DFT results

[r²SCAN] BiGa2AlB4O12 (No. 5), neutral Ga vacancy (V_Ga), Ga-rich conditions: formation energy before relaxation = 11.38 eV, ΔM_net = 1 μ_B
[r²SCAN] CaAl2O7B2 (No. 167), neutral B vacancy (V_B), B-rich conditions: formation energy before relaxation = 11.84 eV, ΔM_net = 1 μ_B
[r2SCAN+rVV10] C20H12CuN2O4 (No. 15), neutral O vacancy (V_O), Wyckoff site 8f, x = 0.09, y = 0.48, z = 0.22, O-rich chemical potential: formation energy before relaxation = 4.65 eV
[r²SCAN] VNbO5 (No. 62), neutral vanadium vacancy (Vac_V), V-rich conditions: formation energy before relaxation = 17.51 eV, ΔM_net = 1 μ_B
[r²SCAN] CaSn (Cmcm), neutral Sn vacancy, Sn-rich: formation energy before relaxation = 1.99 eV
[r2SCAN+U] hexagonal perovskite Ir2NiBa3O9, neutral Ni vacancy (V_Ni), Ni-rich conditions: formation energy before relaxation = 3.04 eV, ΔM_net = 0.0 μ_B
[r²SCAN] AgSrTeF (No. 129), neutral Te vacancy (V_Te), Te-rich conditions: formation energy before relaxation = 3.05 eV, ΔM_net = 0.0 μ_B
[r²SCAN] wurtzite-stannite MnCu2SiSe4, neutral Si vacancy (V_Si), Si-rich conditions: formation energy before relaxation = 3.44 eV
[r²SCAN] La3CuO6 (P2/m), neutral O vacancy, site 2j at 0.5 0.25 0, O-rich: formation energy before relaxation = 4.55 eV
[r²SCAN] strontium trisulfide (SrS3) (No. 113), neutral Sr vacancy (V_Sr), Sr-rich conditions: formation energy before relaxation = 6.72 eV
[r²SCAN] La2Au3Ga4Sn (P-4m2), neutral Au vacancy, site 2g at 0 0.5 0.62, Au-rich (remark: ends as Ga on Au's site beside a vacancy of Ga): formation energy before relaxation = 2.31 eV
[r2SCAN+rVV10] Sb3O2F5 (No. 13), neutral F vacancy (V_F), 4g site at (0.16, 0.23, 0.95), under F-rich conditions: formation energy before relaxation = 4.84 eV, ΔM_net = 1 μ_B
[r²SCAN] wadeite-type SnRb2Si3O9, neutral O vacancy (V_O), 12i site at (0.03, 0.78, 0.61), O-rich conditions: formation energy before relaxation = 5.93 eV, ΔM_net = 0.0 μ_B
[r²SCAN] MgSiAsP (No. 9), neutral As vacancy (V_As), As-rich conditions: formation energy before relaxation = 3.42 eV, ΔM_net = 1 μ_B
[r2SCAN+rVV10] NaOH (P21/m), neutral H vacancy, H-rich (remark: Another defect let the crystal relax to a form that is 4 meV per atom lower, so the crystal is unstable at 0 K, and these numbers are for the undistorted form): formation energy before relaxation = 2.78 eV, ΔM_net = 1 μ_B
[r²SCAN] GaVNi2 (No. 225), neutral Ga vacancy (Vac_Ga), Ga-rich conditions: formation energy before relaxation = 3.06 eV